Simulation summary

Compound	Symmetry	Theory	Result
Zr4NiGe	I422	r²SCAN	absorptive part of the interband relative permittivity at 0.5 eV 96; absorptive part of the interband relative permittivity at 0.75 eV 57; absorptive part of the interband relative permittivity at 1 eV 43; absorptive part of the interband relative permittivity at 1.25 eV 38; absorptive part of the interband relative permittivity at 1.5 eV 32; absorptive part of the interband relative permittivity at 2 eV 15
La2RhZn3	Pmm2	r²SCAN	absorptive part of the interband relative permittivity at 0.5 eV 116; absorptive part of the interband relative permittivity at 0.75 eV 78; absorptive part of the interband relative permittivity at 1 eV 45; absorptive part of the interband relative permittivity at 1.25 eV 29; absorptive part of the interband relative permittivity at 1.5 eV 23; absorptive part of the interband relative permittivity at 2 eV 13
SnBi2	C2/m	r2SCAN+rVV10	absorptive part of the interband relative permittivity at 0.5 eV 186; absorptive part of the interband relative permittivity at 0.75 eV 110; absorptive part of the interband relative permittivity at 1 eV 44; absorptive part of the interband relative permittivity at 1.25 eV 21; absorptive part of the interband relative permittivity at 1.5 eV 12; absorptive part of the interband relative permittivity at 2 eV 4.7
Ti3CuAl2N	Fd-3m	r²SCAN	absorptive part of the interband relative permittivity at 3 eV 13; absorptive part of the interband relative permittivity at 5 eV 12